Pb3S2Te (C2/m) by r2SCAN => theoretical energy gap 0.55 eV
α-TeO2 (P41212) by HSEsol => theoretical energy gap 4.01 eV; vs experiment: optical gap 3.75 eV (α)
PdIn(001) (P213), 10.4 Å thick film by HSE06 => theoretical energy gap 0.00 eV; vs experiment: bulk PdIn (B2, Pm-3m): band gap 0 eV (a metal, no gap)
CoRh3As4P4 (P1) by r2SCAN0 => theoretical energy gap 1.57 eV
Ni2GeS4 (Fd-3m) by HSE06 => theoretical energy gap 0.00 eV
Ba2RuO2Se2 (C2/m), (010) surface, 4.0 Å film by HSE06 => theoretical energy gap 1.40 eV
CdSnSCl2 (Cmcm) by evGW0@r2SCAN => theoretical energy gap 3.94 eV; vs experiment: CdSnSCl2 (orthorhombic): band gap 2.87 eV
Ta3Nb3Pt2 (R32) by HSE06 => theoretical energy gap 0.00 eV
Pt2Sn3 (R-3c), (10-11) surface, 11.1 Å film by HSE06 => theoretical energy gap 0.00 eV
Mn3Co (Fm-3m) by HSE06 => theoretical energy gap 0.00 eV
MnRhIrSi (F-43m) by HSE06 => theoretical energy gap 0.00 eV
MoPt2 (Immm), (110) surface, 9.0 Å film by HSE06 => theoretical energy gap 0.00 eV